{"formula": "quartz (silicon(IV) oxide)", "sg": "P3₂21", "case": "Mg_{Si}–F_{O} complex, charge 0, spin 1/2, about C1 symmetry, nucleus: Mg with 3 O at 1.82 to 1.99 Å and 1 F at 1.95 Å, part of the defect, 1.99 Å from the atom with the most spin", "xc": "r²SCAN on HSE06 geometries", "remark": "HSE06, which gave the structure, may spread the hole too far; the isotropic part lacks core polarization", "isotropic part of the ²⁵Mg hyperfine tensor [MHz]": 3.70, "b(²⁵Mg) = (A∥ − a)/2 [MHz]": -0.18}
{"formula": "magnesium monoxide", "case": "Hᵢ–Hᵢ complex, charge -1, spin 1/2, about D2h symmetry, nucleus: Mg with 1 H at 2.04 Å and 6 O at 2.04 to 2.19 Å, 2.04 Å from the atom with the most spin, mean of 4 alike", "xc": "r²SCAN on HSE06 geometries", "remark": "this charge is never the stable one; the isotropic part lacks core polarization", "isotropic part of the ²⁵Mg hyperfine tensor [MHz]": -1.89, "b(²⁵Mg) = (A∥ − a)/2 [MHz]": -0.87}